We ran r2SCAN-D4/SMD//B3LYP-D4 with 12 explicit outer waters on the aqueous equilibrium [MoO2Cl(OH)(H2O)2] + Cl⁻ + H⁺ ⇌ [MoO2Cl2(H2O)2] + H2O (remark: not checked against measurements, and ωB97M-V/SMD's mean absolute error on binding constants is 1.8 log units) and found that its log K at 25 °C is -9.5.
When a free-standing (0001) film of 8 cation layers cut from α (corundum, R-3c) Al2O3 (indexed on a 4.8 × 4.8 × 13.0 Å cell, with 1 HF taken up on each face per 20 Å² cell) is calculated with r2SCAN on r2SCAN+rVV10 geometries (remark: not checked against measurements), the surface energy (mean of both faces, relative to the crystal and free HF at 0 K) is 0.12 J/m^2, the excess energy over the bulk corundum-type α phase (space group R-3c) and isolated HF at 0 K is 17.7 meV per cation and the energy of adsorption on the initially bare film, per HF (negative when energetically favoured) is -2.197 eV.
When an As atom (bonded to 3 H, and to Mo of the surface) of intact adsorbed AsH3 on Mo(110)-(2×1) with 0.5 ML of O in threefold hollow sites (adsorbed at a surface density of 0.89 × 10¹⁴ per cm²) is calculated with r2SCAN on r2SCAN+rVV10 geometries (remark: at best metastable, as a reacted form is lower), the Bader effective charge of arsenic in the ground state is 0.70 e, the atoms-in-molecules (AIM) charge on As with the core vacancy present and its charge counted is 0.42 e and the increase in the adsorbate's Bader electron population with the core hole (an overestimate of the charge transfer) is 0.66.
When the reaction Hf-O + HCl → Hf-Cl + H-O of one molecule with one Hf-O bond in amorphous phase of HfO2 (local geometry of one site picked for low-energy transition and final states: 1.92 Å bond from the attacked Hf (7 O ligands) to the leaving O (bound to 2 Hf, 113° apart)) is calculated with rev-vdW-DF2 on r2SCAN+rVV10 geometries (remark: the same calculation in r2SCAN+rVV10 missed its lab check on reaction energies; a learned potential made the glass; other bonds change too; the search is unsure in glasses with a metal; the molecule falls apart with no barrier; the attacked bond doesn't fully break), the ΔrE relative to the infinitely separated molecule and glass, negative if exoergic is -0.41 eV.